First-principles data

[r2SCAN+rVV10] BaPdSb (P-6m2): incompressibility = 58 GPa
[r2SCAN+U] Cs4PuBr6 (Cmce): net magnetic moment μ = 0.55 μ_B/atom
[r2SCAN+rVV10] C10H8CdN2O2S2 (P21/c): principal EFG component V_zz at the N site = 4.56 ×10²¹ V/m², (V_xx − V_yy)/V_zz at the N site = 0.62, abs(C_Q) for N = 2.25 MHz, highest nuclear quadrupole resonance frequency of nitrogen = 2.04 MHz, principal EFG component V_zz at the Cd site = -11.2 ×10²¹ V/m², (V_xx − V_yy)/V_zz at the Cd site = 0.22
[r2SCAN+U] Li2YbVF8 (I-4): modulus of the Yb atomic spin moment with SO coupling = 0.84 Bohr magnetons, modulus of the V atomic spin moment with SO coupling = 1.61 Bohr magnetons, total spin moment M_spin with spin–orbit coupling (SOC) = 1.12 μB per formula unit
[DFT-r2SCAN] Pd5Pt5Zn2 (C2/m): elastic stiffness C46 = 2.8 GPa
[DFT-r2SCAN] Sr2NiAsN (P4/mmm): Bader partial charge averaged over Sr sites = 1.41 e, Bader partial charge averaged over Ni sites = 0.18 e, Bader partial charge averaged over As sites = -1.57 e, Bader partial charge averaged over N sites = -1.44 e
[DFT-HSE06] Cs2AgAmCl6 (Fm-3m): theoretical smallest valence-to-conduction band separation at the same k-point = 2.47 eV
[r2SCAN+rVV10] PbYCuTe3 (Cmcm): tellurium 5s occupation number per atom = 1.8, centre of gravity of the occupied Te 5s states with respect to the top of the valence band = -11.16 eV, tellurium 5p occupation number per atom = 4.6, centre of gravity of the occupied Te 5p states with respect to the top of the valence band = -2.62 eV